First-principles data

* Mo2 Se3 Te1 [P-3m1, trigonal]: HSE06 hybrid DFT (remark: doubtful: it includes the strain energy of another functional's geometry) total energy minus that of the P3m1 configuration in which 6% of pairs are unlike 1.209 meV atom⁻¹
* Mo1 N2 W1 [P63/mmc, hexagonal]: r2SCAN meta-GGA (remark: doubtful) total energy minus that of the P3m1 configuration in which 6% of pairs are unlike -53.75 meV atom⁻¹
* Se3 Te1 W2 [P-6m2, hexagonal], P3m1 order with 9% unlike pairs: PET-MAD-S 1.6+D3(BJ) (machine-learned potential) total energy minus that of the P3m1 configuration in which 6% of pairs are unlike -4.144 meV atom⁻¹